DFT-PBEsol predicts that Nb2VTaO10 (space group No. 6) has an energy relative to the composition-weighted average of TaNbO5 and VNbO5 in their P2/m forms of 2.856 meV per atom.